{"formula": "BaSrTi2O6", "sg": "Pmm2, orthorhombic", "case": "ε_[100] = +1.5%, uniaxial", "xc": "GGA-PBEsol", "first-shell Ba bond distance (max.) [Å]": 2.863, "mean lateral strain ε_lat [%]": -0.464}